Computed values

Q: What does transition-state theory on PBEsol with r2SCAN+rVV10's prefactor give for a single Ti atom adsorbed on the Cu(100) surface at a biaxial tensile strain of 3% (remark: not checked against measurements; the prefactor is assumed, and may be tenfold off)?
A: The rate per path of exchange with a surface atom (25 °C) is 690000 s⁻¹, the rate per path of exchange with a surface atom (100 °C) is 1.5e+07 s⁻¹, the rate per path of exchange with a surface atom (250 °C) is 5.2e+08 s⁻¹ and the rate per path of exchange with a surface atom (400 °C) is 3.7e+09 s⁻¹.

Task: estimate the B2GP-PLYP-D3(BJ)//ωB97X-D3(BJ) result for the gas-phase dissociative electron attachment e⁻ + RhCp(CO)(thf) → RhCp(thf)⁻ (as loosely held pieces) + CO (thf: tetrahydrofuran) (remark: not checked against measurements; a ground state's spin is unsure).
Answer: thermochemical threshold energy at 0 K 2.50 eV

Q: What does PBEsol on HSE06 geometries give for the gallium-scandium pair (Ga_Mg–Sc_Mg) in periclase (magnesium oxide) (charge -1, spin 1/2, about C2v symmetry, nucleus: O with 5 Mg at 2.03 to 2.13 Å and 1 Sc at 2.20 Å, 2.2 Å from the atom with the most spin, mean of 2 alike) (remark: not a gapped ground state in this method; the sign means little, as η is near 1)?
A: The quadrupole coupling eQVzz/h of ¹⁷O is -0.52 MHz.

Q: What does PBE0-D3(BJ) on r2SCAN+rVV10 geometries give for one NO molecule in non-crystalline TiSi₂O₆ (remark: not checked against measurements; a learned potential made the glass; the search can miss sites where the gas takes an electron or reacts; in some cells counted from a lower form of the glass, or the top is approximate, as no saddle converged)?
A: The barrier to diffusion (highest point of the easiest path through the glass, relative to the lowest site, median over 5 cells) is 1.19 eV.

Q: What does HISS give for Mg on Si's site next to Ti on Si's site in 4H-SiC (P63mc) (on the quasi-cubic site of Si and the quasi-cubic site of Si, net spin 1 μB at charge -1 and 0 μB at charge -2) (remark: from an extrapolated curve; such barriers missed their lab check, and real ones can be far lower)?
A: The classical capture barrier from the configuration-coordinate curves (hole capture at charge -2) is 0.58 eV.

Q: What does r2SCAN with HSE06 band edges give for a cerium atom occupying a hafnium lattice site (Ce_Hf) in ordered Hf₀.₅Zr₀.₅O₂ (P2₁, No. 4) (atomically ordered alloy) (remark: such peaks were too low in GaN; not checked against measurements)?
A: The emission peak if radiative (hole capture at charge -1) is 2.83 eV.

Task: estimate the r2SCAN-D4/SMD//B3LYP-D4 result for H₃PO₄-induced splitting of SiF₃-OSi(OH)₃ (SiO₂ model cluster) at its Si–O bond under aqueous conditions (microsolvated by 6 extra waters, 1 mol/L etchant, associative route) (remark: this method missed its lab check; a lower path may exist).
Answer: Gibbs energy barrier at 25 °C (largest rise from the reactants or any minimum reached first) 33.5 kJ/mol and log10 of the Eyring rate per bond in s⁻¹ (25 °C, 1 mol/L of etchant) 6.9

Task: estimate the HSE06 on r2SCAN geometries result for diamond (space group Fd-3m) doped with 1.56 at.% substitutional antimony on carbon sites (2.8×10²¹ atoms/cm³) (periodic neutral impurities, r2SCAN lattice of the undoped host, spin-orbit coupling neglected) (remark: not checked against measurements; the Fermi level is uncertain).
Answer: Fermi level above the conduction band edge 0.394 eV

Q: What does r2SCAN+rVV10 give for HfO₂ in the tetragonal P42/nmc phase with 12.5% scandium and 6.25% tungsten substitution on the cation sublattice (0 GPa, Hf₂₆Sc₄W₂O₆₄ quasirandom supercell, single configuration) (remark: not checked against measurements; the tetragonal cell is distorted, and is tetragonal only on average; the atoms moved further after the cell was relaxed, which leaves some stress)?
A: The Hill bulk modulus is 217 GPa and the Hill shear modulus is 71 GPa.

Q: What does r2SCAN give for O diffusion along the Σ7 (321)[-111] symmetric tilt grain boundary in bcc Mo (remark: this method missed its lab check)?
A: The segregation energy from its most stable site in bulk Mo (negative if bound) is -2.41 eV.

Q: What does r2SCAN ΔSCF on HSE06 geometries give for a Si atom (bonded to 3 Si at 2.35 to 2.41 Å; 2.2 Å from the defect's centre; 7.3 Å into the Si0.75Ge0.25 from the Si0.75Ge0.25/SiO2 interface at the channel's lower face) at a Si vacancy (charge -1; spin moment 1 μB; 7.3 Å into the Si0.75Ge0.25 from the Si0.75Ge0.25/SiO2 interface at the channel's upper face) in a stack of HfO₂/SiO₂ bilayer on (001)-oriented Si₀.₇₅Ge₀.₂₅ epitaxially strained to the Si lattice (remark: atoms' shifts narrowly missed their lab check; one small model of the interface; the alloy is an ordered stand-in; the mean of any spin-split line; includes a move of the unpaired electrons, which photoemission may not show; the frozen core made Si's shifts 12% too large in test molecules)?
A: The core-level Si 2p binding-energy shift (relative to the mean line inside the Si0.75Ge0.25 without the defect) is -0.86 eV.

Q: What does DD-PBE0 on HSE06 geometries give for an osmium atom occupying a hafnium lattice site (Os_Hf) in monoclinic hafnium oxide (charge -1, spin 1/2, about C1 symmetry, nucleus: O with 3 Hf at 2.12 to 2.26 Å and 1 Os at 2.18 Å, 2.18 Å from the atom with the most spin)?
A: The isotropic ¹⁷O hyperfine coupling a is -9.22 MHz, the axial ¹⁷O hyperfine coupling b (A∥ = a + 2b) is -3.61 MHz, the quadrupole coupling eQVzz/h of ¹⁷O is -2.43 MHz and the net spin on the atom (in its Voronoi cell) is 0.020 electrons.